| crystal | symmetry | case | functional | ionization energy [eV] |
|---|---|---|---|---|
| SrCaGe | Pnma | (001)-oriented surface, 18.4 Å thin film | PBE+D3(BJ) | 2.52 |